{"formula": "1T-hafnium ditelluride", "case": "antimony on the tellurium site, on 1 of 18 sublattice sites", "xc": "rVV10", "density of states within about 0.4 eV of the Fermi level [states/eV per atom]": 0.279}